Computed values

## TaN (Fm-3m), free-standing 0.47 nm thick (110) film, 3 atomic layers, 300 K, current along [001]
RPBE on rescaled r2SCAN geometries results
remark: not checked against measurements; functionals differ widely on its moments
Sharvin conductance per width G<sub>Sh</sub>/W at a Fermi-level offset of -0.2 eV: 5.42 G₀/nm
Sharvin conductance per width G<sub>Sh</sub>/W at a Fermi-level offset of -0.1 eV: 5.69 G₀/nm
Sharvin conductance per width G<sub>Sh</sub>/W at a Fermi-level offset of +0.1 eV: 5.89 G₀/nm
Sharvin conductance per width G<sub>Sh</sub>/W at a Fermi-level offset of +0.2 eV: 5.59 G₀/nm

## trigonal Pt<sub>2</sub>Al<sub>3</sub> (P-3m1), suspended (10-10)-oriented film, 0.44 nm in thickness,, thickness 4 atomic layers, two Al-terminated surfaces, T = 300 K, I ∥ [1-210]
PBEsol on rescaled r2SCAN geometries results
remark: not checked against measurements; very sensitive to the Fermi level
Sharvin conductance per width G<sub>Sh</sub>/W at a Fermi-level offset of -0.2 eV: 1.71 G₀/nm
Sharvin conductance per width G<sub>Sh</sub>/W at a Fermi-level offset of -0.1 eV: 1.16 G₀/nm
Sharvin conductance per width G<sub>Sh</sub>/W at a Fermi-level offset of +0.1 eV: 4.11 G₀/nm
Sharvin conductance per width G<sub>Sh</sub>/W at a Fermi-level offset of +0.2 eV: 4.24 G₀/nm

## hexagonal cobalt (P6<sub>3</sub>/mmc), suspended (10-10)-oriented film, 1.7 nm in thickness,, conduction along [0001] at 300 K, 16 layers of atoms, each face ending in Co and cut 0.71 Å above the layer beneath
RPBE on rescaled PBEsol geometries results
remark: not checked against measurements
ballistic-limit G/W: 23.0 G₀/nm
area-normalized ballistic conductance: 1.02 ×10¹⁵ S/m²
ballistic conductance per area normalized to the bulk value: 0.767
ratio of electrical conductivity to that of the bulk for a common constant relaxation time: 0.700
percentage of ballistic conductance carried by majority-spin electrons: 37 %

## trigonal ditantalum nitride (P-3m1), suspended (0001)-oriented film, 0.49 nm in thickness,, [1-100] transport at 300 K, 3 atomic layers, two Ta-terminated surfaces with an as-cut outer Ta–N interlayer distance of 1.26 Å
RPBE on rescaled r2SCAN geometries results
remark: not checked against measurements
ballistic-limit G/W: 5.71 G₀/nm
area-normalized ballistic conductance: 0.896 ×10¹⁵ S/m²
ballistic conductance per area normalized to the bulk value: 1.31
ratio of electrical conductivity to that of the bulk for a common constant relaxation time: 1.24